Calculated properties

At the the study of adsorption in HSE06 (starting from r²SCAN's structures) level, the (010) surface plane of Ga₂TaSbO₈ [P2/c] shows an E_ads of H₂O (HSE06) of -0.75 eV. According to r2SCAN, interstitial He in Nb4MoO13 [Pm] has a He–host binding energy for a single guest atom of -0.08 eV, a volume change on inserting one He atom of 0.7 Å^3 and a M_tot(host cell + one He atom) − M_tot(host cell) of 0.00 μB. At the G0W0 from r²SCAN (with r²SCAN's spin-orbit coupling added) level, AgWS₂I [P2/c] shows a calculated smallest direct gap from G0W0 with spin-orbit coupling of 1.98 eV and a calculated difference between the direct and fundamental band gaps (G0W0+SOC) of 0.25 eV. According to r²SCAN+U, MnTi₃O₈ [Cmmm] has an elongation of the Wulff shape of 1.64, a flatness of the Wulff construction of 1.09, an area fraction of the dominant facet family in the Wulff shape of 35 %, a Wulff-shape surface energy Σγ_hkl A_hkl/ΣA_hkl of 1.03 J m-2 and an energy of formation of a 5 nm nanocrystal of -2.826 eV/atom. According to r²SCAN+rVV10, Sc₆GeS₃ [P2₁/m] has a K0 of 87 GPa. According to r2SCAN, CsTi₅O₈ [P1] has a magnetic moment of 0.00 Bohr magnetons per atom. According to r²SCAN+rVV10, the (001) surface of Li2VO3(OH) [P21] has a specific surface energy of 0.33 J m-2. According to r2SCAN, KLi₅Nb₆O₁₂ [P6₃/mmc] has a calculated VBM–CBM gap of 1.81 eV. At the r2SCAN level, Zr₅C₄ [C2/m] shows a heat of formation of -0.95 eV/atom. At the r2SCAN level, Ac₂Hf₂O₇ [Fd3̄m] shows a shear elastic modulus of 89 GPa and a Young modulus of 227 GPa. According to r²SCAN+rVV10, Sc₁₈GeTe₂₈ [R3] has a K0 of 35 GPa. At the r2SCAN level, PbTi3O7 [R-3] shows a magnetic moment of 0.00 Bohr magnetons per atom.